DFT (PBEsol) predicts that LuNiSiN in P4/nmm (remark: without LO-TO splitting) has a maximum zone-center phonon frequency (no LO-TO splitting) of 848 cm⁻¹.

PET-MAD-S 1.6 (machine-learned potential) gives tetragonal VGeP in P4/nmm, tetragonal (lattice fixed to that of TaGeP) (remark: without LO-TO splitting) a maximum zone-center phonon frequency (no LO-TO splitting) of 326 cm⁻¹.